Crystal & Space group & System & Theory & Remark & Result & measured \\
\hline
TeO3 & R-3c & (01-12) surface & DFT (r2SCAN) & - & specific surface energy 1.36 J/m2 & - \\
SrCa$_2$GeI$_2$ & C2/m & - & r2SCAN+rVV10 & - & G 15 GPa; Young's modulus E 38 GPa & - \\
barium arsenate & R-3m & - & hybrid DFT (HSE06) & - & E$_f$ -2.38 eV atom⁻¹ & formation enthalpy = -3421.7 kJ/mol, or -2.728 eV/atom (298.15 K) \\
Ba$_2$SrBeO$_4$ & C2/c & - & hybrid DFT (HSE06) & - & calculated E$_{gap}$ 4.30 eV & - \\
Zn8Ga4TaSb3N16 & P-4 & (201) surface & DFT (r2SCAN) & may be polar & specific surface energy 1.85 J/m2 & - \\
alpha-lanthanum metaborate & - & - & DFT (r2SCAN) & - & ρ$_{calc}$ 4.20 g cm⁻³; cohesive energy 6.93 eV atom⁻¹ & density = 4.18 g/cm³ (monoclinic, single crystal) \\
Pd$_9$Ti$_{12}$Se$_8$S$_{16}$ & R-3m & (0001) face, slab: large & the study of adsorption in BEEF-vdW (on RPBE's structures) & - & BEEF-vdW ensemble uncertainty in the O adsorption energy 0.79 eV; BEEF-vdW ensemble spread in ΔE$_{ads}$(OOH) 0.33 eV; BEEF-vdW ensemble spread of the difference between the O* and OOH* binding energies 0.63 eV & - \\
LiSr4B3N6 & Im-3m & - & r2SCAN+rVV10 & - & total magnetic moment per atom 0.00 μB/atom & - \\